Crystal; Case; Functional; Remark; Quadrupole coupling C_Q of ¹⁷O [MHz]; Field-gradient asymmetry η
amorphous InGaZnO₄ cooled from the melt at 270 K/ps; "O atom (bonded to 3 In and 1 Zn; 2.56 Å from the defect) at an O vacancy holding one H (charge -1; as H on metal; the missing O was bonded to 2 In and 1 Ga; nearest metals Zn at 1.5 Å, In at 1.9 Å, Zn at 2.1 Å, Zn at 2.6 Å and Ga at 3.0 Å)"; r2SCAN meta-GGA; "such values missed their lab check; a learned potential made the glass; metals trap two of the electrons, and in HSE06 such forms are almost never as stable as charge +1; includes a lasting rearrangement of the glass"; 1.45; 0.48